DFT results

Calculations on V₆Ni₁₆Si₇ (Fm3̄m) with PBEsol yield an energy of formation of -0.52 eV/atom.

Calculations on CuNi₄O₅ (Cmcm) with r2SCAN+rVV10 yield an energy of formation of -1.11 eV/atom.

With r2SCAN, we obtain for TiNbOsB₂ (Pnnm) an energy of formation of -0.81 eV/atom.

With r2SCAN, we obtain for LiB (P6/mmm) an energy of formation of -0.11 eV/atom.

With r2SCAN+rVV10, we obtain for Cs₂TlNbTe₄ (I4̄2m) an energy of formation of -0.81 eV/atom.

With HSE06+D3, we obtain for Ag₂TiSe₃ (Cmm2) an energy of formation of -0.53 eV/atom.

Calculations on rocksalt YP with r2SCAN yield an energy of formation of -1.87 eV/atom. In experiments on it, the formation enthalpy is -73.7 kcal/mol (NaCl type).

With r2SCAN, we obtain for Ba₂RuP (P4/nmm) an energy of formation of -0.72 eV/atom.

With r2SCAN, we obtain for USi₂B₂ (I4/mmm) an energy of formation of 0.07 eV/atom.

With r2SCAN+D4, we obtain for ordered GeTe₀.₅Se₀.₅ (R3m) an energy of formation of -0.10 eV/atom.

With r2SCAN, we obtain for Ba3Sr6Pd (P-1) an energy of formation of -0.16 eV/atom.

Calculations on TiCl₂F (P4₂/mmc) with r2SCAN+U yield an energy of formation of -2.50 eV/atom.